DFT results

r²SCAN on r²SCAN+rVV10 geometries predicts that a surface Hf atom (bonded to 5 O and N, and to S of the adsorbate; 1.2 Å below the adsorbate-free surface's top heavy atom) beside intact adsorbed EtSH on monoclinic HfO2(001) after amination, with bridge-bonded NH2 at 3.8 nm⁻² and bridge-bonded OH at 3.8 nm⁻² (coverage 0.95 per nm²) (remark: the surface is metastable, as it has a lower form) has a Bader atomic charge q(Hf) in the electronic ground state of 2.58 e and a Bader charge of Hf with the core hole (hole charge included) of 2.69 e.